First-principles data

- H/Si0.5Ge0.5(100)-(2×1) at a coverage of one H on each dimer atom, etch step (*Si)Si(OH)3 + H2O(g) → *SiH + Si(OH)4(g) (H2O breaking the last Si-Si back bond; once the site has reacted with 2 H2O), at the Si that starts bonded to O at 1.63, O at 1.64, O at 1.64 and Si at 2.35 Å, whose 2.35 Å bond breaks, 1.22 nm² cell: HSE06-D3(BJ)//r²SCAN+rVV10 with a CCSD(T) cluster correction (remark: not checked against measurements; may include the relief of strain in an etched pit; one random arrangement of the alloy) reaction energy ΔEr (free reactants → free products) -1.04 eV, energy change on forming the adsorbed products from the separated reactants -1.54 eV, desorption energy E_des of the volatile product 0.50 eV
- reaction AlH(acac)* → AlH* + acac* on Al/Cu-terminated η2-CuAl(001) (axes b < c < a), acac: acetylacetonate: optB88-vdW//rev-vdW-DF2 (remark: this method puts whole depositions too far uphill) reaction energy for separately adsorbed reactants and products 0.92 eV